First-principles data

At the r2SCAN+U shifted to the HSE06 gap level, BaBiCoO$_4$ (P$\bar{1}$) shows a direct absorption edge (α = 1 μm⁻¹) of 3.65 eV, a calculated offset of the absorption onset above the band gap of 0.03 eV, a direct absorption edge (α = 10 μm⁻¹) of 4.09 eV, a direct absorption coefficient at 589 nm of 0.00 per μm and a photovoltaic efficiency limit of a 0.5 μm film from direct optical transitions of 0.6 %.

According to r2SCAN shifted to the HSE06 gap, BaBe$_2$(BO$_3$)$_2$ (Fddd) has a direct absorption edge (α = 1 μm⁻¹) of 7.94 eV, a calculated offset of the absorption onset above the band gap of 0.56 eV, a direct absorption edge (α = 10 μm⁻¹) of 8.56 eV, a direct absorption coefficient at 589 nm of 0.00 per μm and a photovoltaic efficiency limit of a 0.5 μm film from direct optical transitions of 0.0 %.

At the r2SCAN+rVV10 shifted to the HSE06 gap level, K$_3$I$_2$Br (Immm) shows a direct absorption edge (α = 1 μm⁻¹) of 5.10 eV, a calculated offset of the absorption onset above the band gap of 0.09 eV, a direct absorption edge (α = 10 μm⁻¹) of 6.03 eV, a direct absorption coefficient at 589 nm of 0.00 per μm and a photovoltaic efficiency limit of a 0.5 μm film from direct optical transitions of 0.0 %.

According to r2SCAN shifted to the HSE06 gap, Pr(OH)$_2$Cl (P2$_1$/m) (remark: 4f levels left out) has a direct absorption edge (α = 1 μm⁻¹) of 7.07 eV, a calculated offset of the absorption onset above the band gap of 0.62 eV, a direct absorption edge (α = 10 μm⁻¹) of 7.51 eV, a direct absorption coefficient at 589 nm of 0.00 per μm and a photovoltaic efficiency limit of a 0.5 μm film from direct optical transitions of 0.0 %.

At the r2SCAN+U shifted to the HSE06 gap level, CaNi$_3$(P$_2$O$_7$)$_2$ (P2$_1$/c) shows a direct absorption edge (α = 1 μm⁻¹) of 5.72 eV, a calculated offset of the absorption onset above the band gap of 0.16 eV, a direct absorption edge (α = 10 μm⁻¹) of 6.65 eV, a direct absorption coefficient at 589 nm of 0.00 per μm and a photovoltaic efficiency limit of a 0.5 μm film from direct optical transitions of 0.0 %.

According to r2SCAN shifted to the HSE06 gap, CsNaThF$_6$ (P$\bar{3}$) has a direct absorption edge (α = 1 μm⁻¹) of 9.17 eV, a calculated offset of the absorption onset above the band gap of 0.21 eV, a direct absorption edge (α = 10 μm⁻¹) of 9.36 eV, a direct absorption coefficient at 589 nm of 0.00 per μm and a photovoltaic efficiency limit of a 0.5 μm film from direct optical transitions of 0.0 %.

At the r2SCAN+rVV10 shifted to the HSE06 gap level, C$_{14}$H$_{16}$CuN$_8$O$_{10}$ (P$\bar{1}$) shows a direct absorption edge (α = 1 μm⁻¹) of 4.72 eV, a calculated offset of the absorption onset above the band gap of 1.03 eV, a direct absorption edge (α = 10 μm⁻¹) of 4.81 eV, a direct absorption coefficient at 589 nm of 0.00 per μm and a photovoltaic efficiency limit of a 0.5 μm film from direct optical transitions of 0.0 %.

According to r2SCAN+rVV10 shifted to the HSE06 gap, Pt$_2$SnO$_6$ (C2/m) has a direct absorption edge (α = 1 μm⁻¹) of 3.76 eV, a calculated offset of the absorption onset above the band gap of 0.50 eV, a direct absorption edge (α = 10 μm⁻¹) of 4.06 eV, a direct absorption coefficient at 589 nm of 0.00 per μm and a photovoltaic efficiency limit of a 0.5 μm film from direct optical transitions of 0.7 %.